Calculated properties

compound & symmetry & system & functional & remark & result & lab value \\
\hline
gittinsite (CaZrSi$_2$O$_7$) & - & bismuth substituting for silicon, site fraction 1/6 & r2SCAN+D3(BJ)-ATM & - & substitution energy 8.0 eV & - \\
γ′-GaSe & R-3m & sheet, 3 layers & PBEsol+D3 & - & EA 4.1 eV & GaSe (phase not stated): electron affinity = 3.35 eV \\
cubic ZrV$_2$O$_7$ & Pa$\bar{3}$ & yttrium substituting for zirconium, site fraction 1/4 & TASK & - & net spin magnetisation per cell 1 Bohr magnetons; largest single-site spin moment (m$_{max}$) 0.059 Bohr magnetons & - \\
trigonal SnB$_2$O$_3$F$_2$ & P31m & aluminum substituting for tin, site fraction 1/8 & r2SCAN+rVV10 & - & lattice parameter a 4.482 Å; unit-cell edge length c 4.674 Å; mean distance between the dopant and its 3 nearest neighbours 1.893 Å; volumetric strain based on volume per atom -0.576 % & - \\
monoclinic SiGe & P2$_1$/m & neutral silicon monovacancy (next to 2 Ge and 2 Si), 48-atom supercell, Ge-rich conditions & N12 & doubtful: it includes the strain energy of another functional's geometry & formation energy 2.6 eV & - \\
tetragonal CaYPt$_2$(110) surface & P4/mmm & thickness t = 4.9 Å & HSE & doubtful: it includes the strain energy of another functional's geometry & γ$_{surf}$ 0.9 J/m^2 & - \\
rhombohedral Mg$_4$PdZn$_2$(0001) surface & R$\bar{3}$m & thickness t = 21.6 Å & HISS & - & calculated band gap E$_g$ 0.0 eV & - \\
Fe2Pt9Ag & P4/mmm & neutral Pt vacancy (site 1 of 4), 48-atom cell & r²SCAN & - & D(E) averaged from about 0.4 eV below to about 0.4 eV above E$_F$ 0.717 states/eV per atom; spin polarization around the Fermi energy -9.38 %; net spin magnetisation per cell 37.81 Bohr magnetons; largest single-site spin moment (m$_{max}$) 3.567 Bohr magnetons & - \\
InGa3N2Sb2 & R3m & (11-20) surface, 9.5 Å film & GGA-PBEsol & - & E$_{vac}$ − E$_F$ 4.3 eV & - \\
hexagonal CsRbLa$_2$O$_4$ & P$\bar{6}$m2 & - & GGA-PBEsol & - & mean atomic volume 20 Å^3/atom & - \\
CsInBiH & P3m1 & - & GGA-PBEsol & - & mean atomic volume 32 Å^3/atom & - \\
Ba2SiS5 & Cm & - & r²SCAN & - & formation energy -1.6 eV atom⁻¹ & - \\